DFT results

formula, system, method, energy relative to the unstrained cell [meV/atom], shear stress [GPa]
gray antimony (Sb), +3% shear strain between [11-20] and [0001], HSE06+D3(BJ), 4.177, 1.755